Nb₂FeS₆ (space group C2/m, no. 12), isolated sheet, 2 layers thick / HSE (remark: doubtful: the cells may be in different spin or electronic states, so their differences needn't come from the stated change) / density of states within about 0.2 eV of the Fermi level: 0.081 states/eV per atom / spin polarisation near the Fermi level: -5.09 %
MoSSe (space group Pmma, no. 51), isolated sheet, 2 layers thick / DFT-LDA / ionization energy: 5.6 eV
Rb2SrZn2Se2S2 (space group Cm) / GGA-PBEsol / mean electron mass: 0.24 m_e
Bi (space group P6₃/mmc, no. 194) / GAM (remark: doubtful: it relaxed to a cell whose proportions differ from the given one's by over 8%) / density of states within about 0.2 eV of the Fermi level: 0.253 states/eV per atom / mean Fermi velocity: 1.712 10⁵ m/s
A15 Nb3Al (space group Pm-3n), Fe substituting for Nb, 1 in 24 / r²SCAN / density of states within about 0.4 eV of the Fermi level: 1.127 states/eV per atom
Sn₃AsTe₂ (space group P-1, no. 2), phosphorus at the tellurium position, 1 out of 12 / HSE (remark: doubtful: it includes the strain energy of another functional's geometry) / substitution energy: 1.0 eV
MoCa₂O₅ (space group C2, no. 5), (1 0 0) slab, 4.3-Å-thick slab / LAK / ionization energy: 5.0 eV
Al₆GaP₇ (space group R3, no. 146) / HSE / calculated widest gap near the Fermi level: 2.299 eV / calculated gap between filled and empty levels: 2.299 eV
ordered Mg₀.₄Cd₀.₆S (space group R3m, no. 160), copper at the magnesium position (site 1 of 2), 1 out of 8 / r²SCAN / substitution energy: 3.6 eV
PdMn₃Ti₄ (space group P4/mmm, no. 123) / BEEF-vdW / calculated band gap: 0.0 eV
V₂NbS₆ (space group Cm, no. 8) / GGA-PBEsol / density of states within about 0.4 eV of the Fermi level: 0.518 states/eV per atom / spin polarisation near the Fermi level: -20.74 % / largest spin moment on one atom: 1.046 μB
Sc2Au3Ag (space group P4mm), (110) surface, 7.4 Å film / r2SCAN+SOC (remark: doubtful: it includes the strain energy of another functional's geometry) / surface energy: 1.2 J/m2
BaMgGa (space group P4/nmm), Sn substituting for Ga, 1 in 8 / HSE / density of states within about 0.4 eV of the Fermi level: 0.528 states/eV per atom
Nb₂NiS₄Se₂ (space group C2/m, no. 12), isolated sheet, 2 layers thick / r²SCAN / density of states within about 0.2 eV of the Fermi level: 0.178 states/eV per atom
Mg4Pd2Ag3 (space group P-3m1), Cd substituting for Mg (next to 7 Ag, 4 Mg and 3 Pd), 1 in 16 / r²SCAN / substitution energy: 0.3 eV
Nb₃Te₄ (space group P6₃/m, no. 176), gold at the niobium position, 1 out of 12 / TM (remark: doubtful: it includes the strain energy of another functional's geometry) / substitution energy: 2.0 eV
Rb2AgCl7 (space group C2/m) / r²SCAN / mean electron mass: 1.10 m_e
Pt₃Mo (space group I4/mmm, no. 139), (1 0 0) slab, 3.9-Å-thick slab / HSE (remark: doubtful) / work function: 5.6 eV
Pd₅PtAs (space group P4/mmm, no. 123) / r²SCAN / density of states within about 0.4 eV of the Fermi level: 0.743 states/eV per atom
Hf3NbAl2C2 (space group P3m1), Zn substituting for Al (next to 6 Al, 3 Hf and 3 Nb), 1 in 8 / PET-OMat-S (machine-learned potential) / substitution energy: 0.7 eV
Sc₃Te₄ (space group C2/m, no. 12), (1 1 0) slab, 11.6-Å-thick slab / HSE / density of states within about 0.2 eV of the Fermi level: 0.312 states/eV per atom
BiIn₂RuO₈ (space group Cmmm, no. 65), neutral indium vacancy, supercell size: 24 atoms / HISS / net spin moment of the cell: 1 μB / largest spin moment on one atom: 1.157 μB
Mg4As3 (space group I-43d) / HSE / density of states within about 0.4 eV of the Fermi level: 0.457 states/eV per atom
ordered Na₁.₅Li₀.₅MnBr₂Cl₂ (space group Pm, no. 6) / DFT-LDA / calculated band gap: 1.6 eV